Simulation summary

With PBEsol on HSE06 geometries, we obtain for an O vacancy with added H (charge -1; 1.5 Å into the amorphous HfO2 from the interface; nearest its centre are H at 0.0 Å, Hf at 2.0 Å and Hf at 2.1 Å) in a stack of amorphous HfO₂ on an amorphous SiO₂ substrate (remark: atoms' shifts narrowly missed their lab check; one small model of the interface) an initial-state O 1s binding-energy shift caused by the defect (one atom 2.6 Å from the defect's centre) of 0.00 eV, an initial-state O 1s binding-energy shift caused by the defect (one atom 2.8 Å from the defect's centre) of -0.47 eV, an initial-state O 1s binding-energy shift caused by the defect (one atom 2.9 Å from the defect's centre) of -0.01 eV, an initial-state O 1s binding-energy shift caused by the defect (one atom 3.0 Å from the defect's centre) of -0.11 eV, an initial-state O 1s binding-energy shift caused by the defect (one atom 3.1 Å from the defect's centre) of -0.27 eV and an initial-state O 1s binding-energy shift caused by the defect (one atom 3.5 Å from the defect's centre) of -0.08 eV. Calculations on an O vacancy with 2 N in place of 2 O beside it (charge +6; 0.5 Å into the amorphous InGa3Zn2O8 from the interface; nearest its centre are N at 0.6 Å, N at 0.8 Å and O at 1.6 Å) in a stack of amorphous HfO₂ on an amorphous InGa₃Zn₂O₈ substrate with PBEsol on HSE06 geometries (remark: atoms' shifts narrowly missed their lab check; one small model of the interface; includes a wider rearrangement of the stack; an unsure alignment; atoms move off their sites; the defect has rebonded away from its first site) yield an initial-state O 1s binding-energy shift caused by the defect (one atom 1.6 Å from the defect's centre) of 2.33 eV, an initial-state Ga 2p binding-energy shift caused by the defect (one atom 2.0 Å from the defect's centre) of 1.32 eV, an initial-state Ga 2p binding-energy shift caused by the defect (one atom 2.4 Å from the defect's centre) of 0.55 eV, an initial-state O 1s binding-energy shift caused by the defect (one atom 2.8 Å from the defect's centre) of 0.43 eV, an initial-state O 1s binding-energy shift caused by the defect (one atom 2.9 Å from the defect's centre) of 0.68 eV and an initial-state Hf 4f binding-energy shift caused by the defect (one atom 3.0 Å from the defect's centre) of 0.46 eV. With PBEsol on HSE06 geometries, we obtain for a regular Si-Si bond with added O (charge 0; 0.9 Å into the Si from the interface; nearest its centre are O at 0.3 Å, Si at 1.6 Å and Si at 1.6 Å) in a stack of Si(001) with an overlayer of Si₄O₅N₂ (remark: atoms' shifts narrowly missed their lab check; one small model of the interface) an initial-state O 1s binding-energy shift caused by the defect (one atom 4.0 Å from the defect's centre) of 0.06 eV, an initial-state Si 2p binding-energy shift caused by the defect (one atom 4.1 Å from the defect's centre) of 0.01 eV, an initial-state N 1s binding-energy shift caused by the defect (one atom 4.2 Å from the defect's centre) of 0.02 eV and an initial-state O 1s binding-energy shift caused by the defect (one atom 4.3 Å from the defect's centre) of -0.02 eV. With PBEsol on HSE06 geometries, we obtain for W on In's site with added H (charge +3; spin moment 1 μB; 7.0 Å into the amorphous In3GaZn2O8 from the interface; nearest its centre are O at 1.0 Å, H at 1.5 Å and W at 1.5 Å) in a stack of amorphous Al₂O₃ on an amorphous In₃GaZn₂O₈ substrate (remark: atoms' shifts narrowly missed their lab check; one small model of the interface; includes a wider rearrangement of the stack) an initial-state O 1s binding-energy shift caused by the defect (one atom 1.0 Å from the defect's centre) of 1.71 eV, an initial-state O 1s binding-energy shift caused by the defect (one atom 2.2 Å from the defect's centre, the lower in value of 2 sorts there) of 1.17 eV, an initial-state O 1s binding-energy shift caused by the defect (one atom 2.2 Å from the defect's centre, the higher in value of 2 sorts there) of 2.16 eV, an initial-state O 1s binding-energy shift caused by the defect (one atom 2.4 Å from the defect's centre) of 1.90 eV, an initial-state O 1s binding-energy shift caused by the defect (one atom 2.6 Å from the defect's centre) of 1.33 eV and an initial-state In 3d binding-energy shift caused by the defect (one atom 2.8 Å from the defect's centre, the 3rd highest in value of 3 sorts there) of 0.86 eV.